First-principles data

Calculations on Pd3AgCuIn (space group P-6m2, hexagonal) (at 2.5 GPa) with PBE yield an average DOS within approximately ±0.2 eV of the Fermi level of 0.361 states/eV per atom.
With PBEsol+D3(BJ), we obtain for 3C-carborundum (space group F-43m, cubic) a static relative permittivity of 10. Experiment gives SiC (F-43m) a static permittivity of 9.72 (zincblende, low frequency).
Calculations on Sr2GeTiO6 (space group P-3m1, trigonal) with BLYP (remark: doubtful: it includes the strain energy of another functional's geometry) yield a formation energy per atom of -2.5 eV/atom.
With B3LYP, we obtain for beta-trigermanium tetranitride (+2.25% uniaxial strain along [1-100]) a computed minimum vertical band gap of 3.885 eV.